Computed values

hexagonal Na$_2$Se (space group No. 194), in the unit cell of Na$_2$S by PBE+D4 -> bulk modulus 43 GPa
cubic TaCo (space group No. 221) by r2SCAN (remark: not the ground state) -> density of states within about 0.2 eV of the Fermi level 0.306 states/eV per atom, mean Fermi velocity 4.735 10⁵ m/s, spin polarisation near the Fermi level 36.49 %, shear modulus (Hill average) 98.97 GPa, Young's modulus (Hill average) 258.2 GPa, elastic constant C11 338.4 GPa
Pd2GeSi (space group Pmc21) by SevenNet-0 (machine-learned potential) -> energy of formation -0.51 eV per atom
rhombohedral Au$_4$SnIn (space group No. 146), pressure: 8 GPa by r2SCAN -> volume 18.7 Å³ per atom